First-principles data

Crystal & Functional & Remark & Neutral-defect formation energy (molybdenum-rich, P from black phosphorus) [eV] & Neutral-defect formation energy (selenium-rich, P from black phosphorus) [eV] \\
\hline
free-standing 2H-MoSe₂ monolayer with P at the Se site & rev-vdW-DF2 & a lower bound, as the guest's own compounds aren't counted; not checked against measurements & 0.50 & 1.42 \\